Computed values

With r2SCAN, we obtain for Ca3ZnON2 (P4/mmm) (at 600 K) a phononic part of the thermal conductivity of 4.5 W m⁻¹ K⁻¹, an isotopically pure κ_ph of 4.6 W m⁻¹ K⁻¹, a κ_lat (grain size 100 nm) of 3.5 W m⁻¹ K⁻¹, a phonon thermal diffusivity D_ph of 1.7 mm²/s, a volumetric heat capacity at constant volume of 2.58 MJ/(m³ K) and a heat-capacity-weighted mean anharmonic linewidth relative to frequency (%) of 4.2. With r²SCAN+rVV10, we obtain for beryllium telluride (BeTe) (R-3m, rhombohedral) (at a temperature of 300 K) a lattice thermal conductivity along the a axis of 30 W m⁻¹ K⁻¹, a lattice thermal conductivity κ_l in the b direction of 30 W m⁻¹ K⁻¹ and a κ_L,c of 2.2 W m⁻¹ K⁻¹. With r2SCAN, we obtain for Tb4N2Se3 (C2/m) (at 600 K) a phononic part of the thermal conductivity of 2.4 W m⁻¹ K⁻¹, an isotopically pure κ_ph of 2.4 W m⁻¹ K⁻¹, a κ_lat (grain size 100 nm) of 1.8 W m⁻¹ K⁻¹, a phonon thermal diffusivity D_ph of 1.4 mm²/s, a volumetric heat capacity at constant volume of 1.73 MJ/(m³ K) and a heat-capacity-weighted mean anharmonic linewidth relative to frequency (%) of 2.3. In the lab, MnF2 (P42/mnm) shows a thermal conductivity of 7.7 W/(m K) (single crystal, along a, 300 K). With r²SCAN+U, we obtain for rutile manganese(II) fluoride (at a temperature of 300 K) a lattice thermal conductivity along the a axis of 6.3 W m⁻¹ K⁻¹, a lattice thermal conductivity κ_l in the b direction of 6.3 W m⁻¹ K⁻¹ and a κ_L,c of 9.0 W m⁻¹ K⁻¹. With r2SCAN, we obtain for lautite (CuAsS) (Pnma, orthorhombic) (at a temperature of 300 K) a lattice thermal conductivity along the a axis of 7.8 W m⁻¹ K⁻¹, a lattice thermal conductivity κ_l in the b direction of 9.7 W m⁻¹ K⁻¹ and a κ_L,c of 8.1 W m⁻¹ K⁻¹. With r²SCAN+U+rVV10, we obtain for CsMn4Cl9 (I41/a, tetragonal) (at a temperature of 300 K) a lattice thermal conductivity along the a axis of 0.74 W m⁻¹ K⁻¹, a lattice thermal conductivity κ_l in the b direction of 0.74 W m⁻¹ K⁻¹ and a κ_L,c of 0.75 W m⁻¹ K⁻¹. With r2SCAN, we obtain for chalcopyrite zinc silicon phosphide (I-42d, tetragonal) (at a temperature of 600 K) a phononic part of the thermal conductivity of 12 W m⁻¹ K⁻¹, an isotopically pure κ_ph of 12 W m⁻¹ K⁻¹, a κ_lat (grain size 100 nm) of 4.7 W m⁻¹ K⁻¹, a phonon thermal diffusivity D_ph of 5.9 mm²/s, a volumetric heat capacity at constant volume of 2.09 MJ/(m³ K) and a heat-capacity-weighted mean anharmonic linewidth relative to frequency (%) of 1.4. With r²SCAN+U, we obtain for CdV2(P2O7)2 (P-1, triclinic) (at a temperature of 600 K) a lattice thermal conductivity along the a axis of 1.7 W m⁻¹ K⁻¹, a lattice thermal conductivity κ_l in the b direction of 1.7 W m⁻¹ K⁻¹ and a κ_L,c of 1.4 W m⁻¹ K⁻¹.